Computed values

Within r²SCAN+rVV10, single Ni adatom on suspended monolayer 1H (trigonal prismatic) MoS$_2$ with one Mo site occupied by Re (transition-state structure for through-plane migration across the sheet) is found to have a nearest-neighbor Ni–S distance of 2.35 Å and a distortion energy of the sheet of 2.70 eV.